niobium vanadium oxide NbV2O6 [P21/c] by r2SCAN+U -> density 5.09 g/cm³, energy above competing phases 6 meV/atom
Mg2Ta2O5 [P-1], no spin by r2SCAN -> density 7.98 g/cm³, cohesive energy 6.48 eV/atom, states at Fermi level 0.094 per eV per atom
scandium titanium ruthenium oxide ScTiRuO6 [P312] by r2SCAN+U -> density 4.82 g/cm³, energy above competing phases 13 meV/atom
strontium yttrium selenide SrY2Se4 [P2/c] by r2SCAN -> density 4.50 g/cm³, cohesive energy 5.14 eV/atom; vs experiment: SrY2Se4 (CaFe2O4 type, Pnma): density = 5 g/cm³ (X-ray density)